DFT results

Calculations on La on Si's site in β-Si3N4 in P63/m with r2SCAN meta-GGA (remark: this charge state isn't settled) yield a r_min(La–N), charge state q = +2 of 2.31 Å, a La dopant offset from the lattice site at q = +2 of 2.30 Å, a r_min(La–N), charge state q = +1 of 2.31 Å, a La dopant offset from the lattice site at q = +1 of 2.21 Å, a r_min(La–N), charge state q = -2 of 2.33 Å and a La dopant offset from the lattice site at q = -2 of 2.23 Å.